Computed values

With HSE06+D3, we obtain for C4H7BrINS2 in Cc, #9 (uniaxial strain ∥ [100]: -1.5%) a d_max from S to its first coordination shell of 1.809 angstrom.